Calculated properties

HgSbAs (space group P3m1), (11-20) surface, 21.8 Å film; r²SCAN; mean NN distance: 2.807 Å; slab thickness between the outermost nuclei: 20.41 Å; minimum atomic pair distance r_min: 2.593 Å
MoPt2, film with its surfaces parallel to the (001) planes, ~12 Å thick, outermost Pt replaced by Au; GGA-PBEsol; mean NN distance: 2.723 Å; vertical height h between the lowest and highest atoms: 11.17 Å; substituent–host NN distance in the slab: 2.803 Å
(110) half-Heusler ScNiSb surface (space group F-43m, No. 216), slab thickness = 8.5 Å; r²SCAN; mean NN distance: 2.530 Å; slab thickness between the outermost nuclei: 6.731 Å; minimum atomic pair distance r_min: 2.422 Å
Ba5O4 (space group I4/m), (101) surface, 9.3 Å film; r²SCAN; mean NN distance: 2.525 Å; slab thickness between the outermost nuclei: 8.376 Å; minimum atomic pair distance r_min: 2.494 Å
Fe5Co6Al, (001) film, about 12 Å thick ({110} on the underlying cubic axes), with Cu for the outermost Co; GGA-PBEsol; mean NN distance: 2.390 Å; vertical height h between the lowest and highest atoms: 10.19 Å; substituent–host NN distance in the slab: 2.424 Å
(11-20) hexagonal BaGa surface (space group P63/mmc, No. 194), slab thickness = 16.8 Å; r²SCAN; mean NN distance: 2.989 Å; slab thickness between the outermost nuclei: 14.32 Å; minimum atomic pair distance r_min: 2.559 Å
(001) cubic Zr3Zn2O surface (space group P4132, No. 213), slab thickness = 7.2 Å; r²SCAN; mean NN distance: 2.308 Å; slab thickness between the outermost nuclei: 6.431 Å; minimum atomic pair distance r_min: 2.048 Å
AgAl3 (space group Pmmn), (100) surface, 7.3 Å film; r²SCAN; mean NN distance: 2.704 Å; slab thickness between the outermost nuclei: 5.788 Å; minimum atomic pair distance r_min: 2.667 Å
In3Ga2Te5 (space group C2/m), (010) surface, 8.5 Å film; r²SCAN; mean NN distance: 2.836 Å; slab thickness between the outermost nuclei: 7.082 Å; minimum atomic pair distance r_min: 2.668 Å
(11-20) trigonal Y2CN2O2 surface (space group P-3m1, No. 164), slab thickness = 5.5 Å; HSE06; mean NN distance: 1.757 Å; slab thickness between the outermost nuclei: 3.745 Å; minimum atomic pair distance r_min: 1.223 Å
(10-10) hexagonal MoNiAs surface (space group P-62m, No. 189), slab thickness = 20.6 Å; r²SCAN; mean NN distance: 2.360 Å; slab thickness between the outermost nuclei: 19.74 Å; minimum atomic pair distance r_min: 2.246 Å
YSc2S3 (space group P-3m1), (11-20) surface, 7.4 Å film; r²SCAN; mean NN distance: 2.564 Å; slab thickness between the outermost nuclei: 5.839 Å; minimum atomic pair distance r_min: 2.451 Å